We ran r²SCAN on an Au_i center in sinoite (Si2ON2) (remark: this charge state isn't settled) and found that its distance from the Au atom to its nearest neighbour, Si (charge -3) is 2.56 Å.
When perovskite-type BaTiO3 in which germanium replaces 1 of the titanium atoms in 8 formula units (relaxed to zero stress, R3m symmetry, referred to the pseudocubic cell with a ≤ b ≤ c) is calculated with PBEsol (remark: not checked against measurements; the cell is polar, so this may be a frozen ferroelectric's response; includes local shifts around the defects), the ionic polarization from formal charges is 16.6 μC/cm².